Computed values

optPBE-vdW predicts that S4Se4Sn3Ti in C2, no. 5 has a calculated ε(lowest unoccupied) − ε(highest occupied) of 0.061 eV. DFT-PBEsol gives V_Ge[0] (site 6 of 9) in ordered Ge0.5625Si0.4375 in R3m, no. 160 (48-site supercell) a calculated ε(lowest unoccupied) − ε(highest occupied) of 0.000 eV. mBEEF predicts that a neutral H vacancy in Ba2NH in R3m (28-atom cell) has a calculated ε(lowest unoccupied) − ε(highest occupied) of 0.880 eV. DD-r²SCANH gives Vac_O[0] in AsBaO6V in P312, no. 149 (27-site supercell) a calculated ε(lowest unoccupied) − ε(highest occupied) of 3.028 eV, a net magnetic moment of the simulation cell (spin only) of 2 Bohr magnetons and a maximum local spin moment of 0.861 Bohr magnetons. DFT-HSE06 predicts that RbSnBi in P63mc has a calculated ε(lowest unoccupied) − ε(highest occupied) of 0.193 eV. B1WC predicts that Cl_F (site 3 of 4) in CrF5 in Pbcm, no. 57 (sublattice concentration 1/20) has a calculated ε(lowest unoccupied) − ε(highest occupied) of 1.984 eV, a net magnetic moment of the simulation cell (spin only) of 4 Bohr magnetons and a maximum local spin moment of 1.139 Bohr magnetons. HSEsol gives a vanadium substitutional on Cu in cubic Cu3N (sublattice concentration 1/24) (remark: doubtful: the moment doesn't fit the electron count, so bands are partly filled on this k-mesh) a calculated ε(lowest unoccupied) − ε(highest occupied) of 0.000 eV, a net magnetic moment of the simulation cell (spin only) of 2.5 Bohr magnetons and a maximum local spin moment of 2.091 Bohr magnetons. DFT-r2SCAN predicts that In12Ga12PN19As4 in P3m1 has a calculated ε(lowest unoccupied) − ε(highest occupied) of 0.000 eV.